Computed values

iron aluminum oxide FeAlO₄ (space group I4₁md, No. 109)
functional: HSE12s
maximum local spin moment: 3.030 μ_B

barium gold phosphide Ba₂AuP (space group R3m, No. 160)
functional: PBEsol
remark: doubtful
static dielectric constant: 17.5

platinum tantalum fluoride PtTaF₆ (space group C2/m, No. 12)
functional: LDA
mean density of states in a window of roughly ±0.2 eV centred on E_F: 0.490 states/eV per atom

Cd-Ag-Al compound Cd₄AgAl₃ (space group P4/mmm, No. 123)
functional: PET-MAD-S 1.6 (machine-learned potential)
c44: 12.82 GPa
isotropic Poisson ratio (VRH): 0.382
aggregate compressional wave velocity V_P: 3.760 km/s
shear sound speed (polycrystalline): 1.645 km/s
θ_D^el: 207.2 K

Ge₄SeTe₃ (space group Cm, No. 8), -3.6% (001) biaxial strain
functional: HSE06
calculated lowest direct bandgap: 0.957 eV
strain energy per atom: 7.951 meV atom⁻¹
mean in-plane stress σ_∥ (positive = tensile): -0.642 GPa

LaCoPtSi2 (space group P4/nmm), on the lattice of LaIrPtSi2
functional: r2SCAN+rVV10
mean density of states in a window of roughly ±0.2 eV centred on E_F: 0.502 states/eV per atom
spin polarisation near the Fermi level: 2.52 %
maximum local spin moment: 0.799 μ_B

vanadium iridium niobium oxide VIr₂NbO₈ (space group Cmm2, No. 35)
functional: optB88-vdW
remark: doubtful: it includes the strain energy of another functional's geometry
E_f: -1.98 eV/atom

CsB3S5 (space group P1)
functional: PBEsol
reciprocal of the direction-averaged inverse hole effective mass: 1.816 mₑ

Li₂InAlSSe₃ (space group P1, No. 1)
functional: PBEsol
reciprocal of the direction-averaged inverse hole effective mass: 0.600 mₑ
median photon energy hν for optical transitions: 5.632 eV

cobalt hafnium silicide Co₂Hf₃Si₄ (space group C2/m, No. 12)
functional: PET-OMat-S (machine-learned potential)
Voigt–Reuss–Hill shear modulus: 76.87 GPa
isotropic Young's modulus in the Voigt–Reuss–Hill (VRH) scheme: 199.3 GPa
isotropic Poisson ratio (VRH): 0.296
aggregate compressional wave velocity V_P: 5.318 km/s
shear sound speed (polycrystalline): 2.862 km/s
θ_D^el: 385.3 K

Al5PSb4 (space group I-4), at 4.5 GPa
functional: HSE06
calculated E_gap: 1.66 eV

La₄SeS₄ (space group C2/m, No. 12)
functional: PET-MAD-S 1.6 (machine-learned potential)
bulk modulus B_0: 55 GPa

Al6N5As (space group R3), +0.5% biaxial strain in the (0001) plane
functional: HSE06
calculated lowest direct bandgap: 3.172 eV
reciprocal of the direction-averaged inverse hole effective mass: 0.858 mₑ
strain energy per atom: 0.699 meV atom⁻¹
mean in-plane stress σ_∥ (positive = tensile): 1.923 GPa

rubidium silver hafnium oxide Rb₂Ag₂HfO₄ (space group C222, No. 21)
functional: PBEsol
cell volume per atom: 20.5 Å³ per atom

barium ruthenium oxide Ba₂Ru₃O₈ (space group C2/m, No. 12)
functional: r2SCAN
calculated E_gap: 0.00 eV

Ti-Co-Rh compound Ti₄CoRh (space group P4/mmm, No. 123)
functional: MACE-MPA-0 (machine-learned potential)
E_f: -0.45 eV/atom